AgAu8 in #139 / SevenNet-l3i5 (machine-learned potential) / lowest optical phonon at the zone centre (negative if imaginary) 57.81 cm⁻¹
Mn3Co4Ga in I4/mmm / v2-sregTM / magnetic moment 1.51 μB per atom
Al6In2Mn in #190 / PBEsol+DMFT / largest lasting moment of a d shell in the paramagnet 2.657 μB / largest instantaneous moment of a d shell 3.045 μB
Ag8V in #139 / PET-OMat-S (machine-learned potential) / volume 17.7 Å³ per atom